Computed values

Q: What does rev-vdW-DF2//r²SCAN+rVV10 give for RuO4 adsorbed on a full inhibitor layer of hexafluoroacetylacetone (enol) (bound by Hhfac → C5HO2F6* + ½ H2; 2.7 per nm²), less one molecule per cell, on bare Cu(111) (1.48 nm² cell) (remark: not checked against measurements)?
A: The non-dissociative adsorption energy (negative if bound) is -2.63 eV.

Task: estimate the transition-state theory on HSE06-D3(BJ)//r²SCAN+rVV10 result for the reaction N-H* + Hf(NEtMe)4 → N-Hf(NEtMe)3* + HNEtMe (Hf(NEtMe)4 = tetrakis(ethylmethylamido)hafnium) at a full inhibitor layer of acetylacetone (enol) (bound by Hacac + NH2* → C5H7O2* + NH3; 3.4 per nm²), less one molecule per cell, on amorphous Si3N4 with 4.3 NH2 and 4.3 NH per nm² (1.16 nm² cell, gas at 10 Pa) (remark: not checked against measurements; crowded by its periodic images; from a constrained structure, not a true saddle; its edge-sharing tetrahedra may be unusually reactive; one patch of a glass that a learned potential made; the slab has a lower form; with estimated vibrations).
Answer: Arrhenius activation energy of the reaction from the adsorbed state at 250 °C 2.70 eV and log10(k/s⁻¹) from the adsorbed state at 250 °C -12.9